DFT results

According to PBE, AlGa5N6 (space group No. 157) (+2% uniaxial strain along [11-20]) has a reciprocal of the direction-averaged inverse hole effective mass of 0.499 m₀, a strain-induced change in total energy of 3.973 meV atom⁻¹ and a uniaxial stress (tension positive) of 5.615 GPa.
According to PBE, a free-standing 2D crystal of HfSSe has a reciprocal of the direction-averaged inverse hole effective mass of 0.210 m₀.
At the PBE level, ordered Zr0.25Ti0.75O2 (space group No. 115) (-2.4% biaxial strain in the (110) plane) (remark: doubtful) shows a reciprocal of the direction-averaged inverse hole effective mass of 1.912 m₀.
At the PBEsol level, SnTiBa2O6 (space group No. 25) (+1% biaxial strain in the (010) plane, other dimensions held) (remark: doubtful) shows a reciprocal of the direction-averaged inverse hole effective mass of 1.089 m₀.